Cs2SrPb2Se4 [C2/m] was studied in GGA-PBEsol, where its E_form equals -1.07 eV atom⁻¹.

NbRuNiAl [I-4m2] was studied in LDA, where its theoretical bandgap equals 0.00 eV.

Within HSE06, RbK4F5 [C2/m] is found to have a bulk modulus B of 30 GPa.

Pb3CdSe4 [C2/m] ((010) in-plane biaxial strain of -1.5%) was studied in r²SCAN, where its lattice constant a equals 13.97 angstrom, its cell length b equals 4.341 angstrom, its unit-cell edge length c equals 7.336 angstrom, its ρ equals 7.966 g/cm3, its average nearest-neighbor distance equals 2.906 angstrom and its shortest Pb nearest-neighbour distance equals 2.956 angstrom.